Computed values

Calculations on the recoil ejection of HfF4 from the surface of a-HfO2 with 6.7 OH per nm², modified by swapping OH for F at 6.7 per nm² (collective kick of the HfF4 unit (shared ligands in) along the surface normal, outward, 2 Hf–O and 3 F–Hf bonds to the surface, Hf at −1.90 Å relative to the highest atom, 1.19 nm² cell, 0 K) with r2SCAN (remark: a learned potential made the glass) yield a mean Hf–O anchoring bond length, pre-kick of 2.02 Å, a mean F–Hf anchoring bond length, pre-kick of 2.08 Å, a mean Hf–F bond distance within the group prior to the kick of 2.07 Å, a sum of Bader charges over the group's atoms prior to recoil of -0.20 e, a Bader partial charge on the recoil hafnium atom before it is kicked of 2.71 e and an average QTAIM charge of the Hf atoms directly bonded to it before the impulse of 2.67 e.